Simulation summary

r²SCAN run on Sr₂Ni₂Pd₄Sn in C2, #5 finished: B0 = 96 GPa
SevenNet-0 (machine-learned potential) run on FePd₆Au₅ in Cmmm, #65 finished: B0 = 152 GPa